Simulation summary

Within WC, ordered K2LiAl0.5Ga0.5P2 (I222, orthorhombic) is found to have a cell volume per atom of 22.8 A^3/atom.

Within r2SCAN+SOC, Si substituting for Ga in Ni3Ga2Al (P-3m1) (1 in 12) is found to have an energy of substitution of -0.20 eV.

The neutral point defect V_Al in Al2C3Hf2Ti3 (R-3m, rhombohedral) (40-atom cell, from the pure elements) was studied in r2SCAN+SOC (remark: doubtful: it includes the strain energy of another functional's geometry), where its E_f equals 2.96 eV.

The point defect W_Ta (site 2 of 2) in NbRu6Ta2Ti3 (P4mm, tetragonal) (1 in 4) was studied in HSE12s, where its DOS near EF (about ±0.4 eV) equals 0.577 states/eV per atom.

The point defect Zn_Al (site 2 of 2) in ordered Ga0.25Al0.75N (P-4m2, tetragonal) (1 in 24) was studied in GGA-PBEsol, where its M_tot per cell equals 0.999 μB and its maximum local spin moment equals 0.125 μB.

AgLaSe3Sr (P21/m, monoclinic) was studied in GGA-PBEsol, where its E_f equals -1.54 eV atom⁻¹.

The neutral point defect Ge_Pd in GeNiPd (P4/nmm, tetragonal) (24-atom cell, from the pure elements) was studied in GGA-PBEsol, where its E_f equals 2.37 eV.

Within HSE, the (110) facet of Ag2RhSr4 (C2/m, monoclinic) (8.8 Å film) (remark: doubtful: it includes the strain energy of another functional's geometry) is found to have a surface energy per unit area of 0.55 J/m².